Q: What does LAK on r2SCAN geometries give for GaSb (F-43m) with Se on 6.25% of the Sb sites (1.1×10²¹ cm⁻³) (periodic array of neutral dopants, at the undoped r2SCAN+rVV10 lattice, no spin-orbit coupling) (remark: not checked against measurements)?
A: The electron–dopant scattering potential (rms matrix element × cell volume) for states 1.03 Å⁻¹ apart and 0.17 eV from the band edge is 92 eV Å³.

Q: What does rev-vdW-DF2 give for a single In adatom on bare Si(100), with buckled dimers (p(2×2)) (remark: the same calculation in r2SCAN+rVV10 missed its lab check on metal adatoms)?
A: The adatom adsorption energy, E_ads = E(slab+atom) − E(slab) − E(atom) is -2.584 eV.

Task: estimate the DLPNO-CCSD(T)/CBS//B3LYP-D4 plus ωB97M-V/SMD solvation result for the aqueous cleavage of the Si-O bond of Si(OH)2-O in the ring Si(OH)2O(SiH2O) (a cluster model of strained SiO2) by HO2⁻ (keeping its O-O bond) (3 extra explicit H2O, [etchant] = 1 M, associative pathway) (remark: this method missed its lab check; another of the molecules may react from a side branch more easily).
Answer: Δ‡G at 25 °C (greatest increase from the reactants or any preceding local minimum) 39.5 kJ mol⁻¹ and log10 of the Eyring rate constant per bond (s⁻¹) at 25 °C and 1 M etchant 5.9

Q: What does HSE06 ΔSCF give for a Ga atom (bonded to 3 N at 1.96 to 2.01 Å; 1.9 Å from the defect's centre; 1.6 Å into the Al0.25Ga0.75N from the interface at the Ga face (0001) of GaN) at an N vacancy (charge 0; spin moment 1 μB; 1.0 Å into the Al0.25Ga0.75N from the interface at the Ga face (0001) of GaN) in a stack of Al0.25Ga0.75N grown pseudomorphically on GaN(0001) (remark: atoms' shifts narrowly missed their lab check; one small model of the interface; the alloy is an ordered stand-in; the mean of any spin-split line)?
A: The E_B(Ga 2p, with defect) − E_B(Ga 2p, same atom without defect) is -0.23 eV.

Task: estimate the r2SCAN result for a Si_In-N_O pair in bixbyite In2O3 (space group Ia-3) (charge +4, C1 symmetry, atom: the defect's Si, with 3 O and 1 N as neighbours) (remark: the defect has a further local mode, which wasn't calculated).
Answer: Einstein frequency along the stiffest axis (all other atoms fixed) 708 cm-1, Einstein-oscillator wavenumber ν̃_E for one atom vibrating along its second-stiffest axis in an otherwise rigid lattice 615 cm-1 and Einstein wavenumber along the softest principal axis (all other atoms fixed) 601 cm-1

Q: What does DD-r2SCAN give for V_O-mediated F_O diffusion in zircon (ZrSiO4) (path: the lowest for long-range travel, charge +1) (remark: a rival form or path lies close; not checked against measurements)?
A: The pressure derivative of the migration barrier, dE_m/dP is 1.0 Å^3, the dE_m/dε for in-plane biaxial strain, (001) plane (ε > 0 in tension) is -23 meV/%, the lowest (signed) strain coefficient of the migration energy among orientations, under uniaxial tension along [100] is -81 meV/% and the largest (most positive) strain coefficient of the migration energy among orientations, under uniaxial tension along [100] is 59 meV/%.

Q: What does PBEsol on r2SCAN geometries give for Cu on Au's site in Au (space group Fm-3m) (remark: not checked against measurements)?
A: The solution energy of Cu relative to bulk Cu is 0.01 eV.

Task: estimate the r2SCAN on r2SCAN+rVV10 geometries result for a surface Ti atom (bonded to 5 N, and to F of the adsorbate; level with the adsorbate-free surface's top heavy atom; one of 4 alike) beside intact adsorbed TiF4 on bare, unpassivated (100) TiN (θ = 0.86 nm⁻²).
Answer: initial-state Bader charge of Ti (no core hole) 1.87 e and Bader charge on core-ionised Ti, counting the hole's positive charge 1.50 e

Task: estimate the LDA result for Mg/Ge co-substituted wurtzite AlN with cation-site fractions of 12.5% Mg and 12.5% Ge (σ = 0, Al36Mg6Ge6N48 SQS (one configuration), homogeneous P reversal, wurtzite → h-BN-like → inverted wurtzite) (remark: the same calculation in r2SCAN+rVV10 missed its lab check; real films switch at far lower fields).
Answer: ideal coercive field from the steepest point of the switching energy profile, forward 28.1 MV/cm and intrinsic coercive field from the maximum slope of the switching path, backward 27.7 MV/cm

Q: What does r2SCAN+rVV10 on r2SCAN geometries give for one impact of a neutral 25 eV Ar atom on bare α-quartz SiO2(0001), closed by siloxane bridges (incidence along the surface normal, lateral distance 1.66 Å to an O atom at the top and 1.59 Å to an O atom 0.2 Å below the top, slab temperature 0 K) (remark: not checked against measurements; a longer run might end differently; one trajectory, not a mean)?
A: The ΔE_lasting = E(relaxed slab with Ar) + E(whatever left it, at rest) − E(untouched slab) − E(free Ar) is 1.95 eV.

Task: estimate the r2SCAN result for wz-CdS (P6_3mc) with Cl substituting on 6.25% of the S sites, 1.2×10²¹ cm⁻³ (ordered neutral dopants, lattice constants fixed at pristine r2SCAN+rVV10 values) (remark: not checked against measurements).
Answer: difference in Fermi level depth in the conduction band (with SOC minus without, undoped host, rigid bands, equal electron count) -0.002 eV

Q: What does PBE0-D3(BJ) on r2SCAN+rVV10 geometries give for the reaction W-O + H2O → W-OH + H-O of one molecule with one W-O bond in a-WO3 (attack on the W of an WO6 unit at one 2.06 Å bond chosen for a low saddle point, leaving O shared by 2 W with a bridging angle of 105°) (remark: a learned potential made the glass; its cells are open ones, with large voids)?
A: The calculated E_g (Γ point, unreacted cell without the molecule) is 4.51 eV.

Task: estimate the B3LYP-D4/C-PCM result for the aqueous cleavage of the Ge-Ge bond of Ge(OGeH3)(GeH3)2-GeH3 (a cluster model of germanium under its native oxide) by water (3 additional explicit water molecules, pure water, associative mechanism) (remark: this method missed its lab check; ωB97M-V's barriers for Ge and SiGe are far above those from measured etch rates).
Answer: ΔG at 25 °C from the lower to the upper of the two points defining the ωB97M-V barrier 148.3 kJ mol⁻¹

Q: What does r2SCAN molecular dynamics give for one impact of a neutral 50 eV Ne atom on monoclinic HfO2(-111) after fluorination to a coverage of 18.3 F/nm² (incident at 0° to the surface normal, trajectory 1.14 Å from F (height 1.0 Å above the top) and 1.30 Å from Hf (depth 0.5 Å below the top), 0 K slab) (remark: one trajectory, not a mean)?
A: The maximum F recoil energy in the slab is 7.31 eV.

Q: What does harmonic transition-state theory on rev-vdW-DF2 give for the reaction (CH3)2NNH2* → CH3N(CH2)NH2* + H* on Mo(110) precovered with 1.1 PhMe per nm² (1.75 nm² cell) (remark: this method missed its lab check on clean surfaces' barriers; any barrier to entering the layer is left out; may be too fast, as any rise to the separated fragments isn't counted)?
A: The log10 γ (reaction probability per gas-phase collision with the surface, no blocking by the layer, 300 °C) is 0.0.

Task: estimate the optB88-vdW//rev-vdW-DF2 result for the dissociation of adsorbed CH3OH to adsorbed CH3 and OH on the Rh(111) surface with CH2CHCH2 preadsorbed at a coverage of 3.0 nm⁻² (supercell area of 1.01 nm²) (remark: the same calculation in rev-vdW-DF2 missed its lab check on clean surfaces' barriers; a lower path, on which other bonds change too, may exist; it binds differently on the clean surface).
Answer: transition-state energy relative to that on the clean surface, both referenced to the gas phase 0.28 eV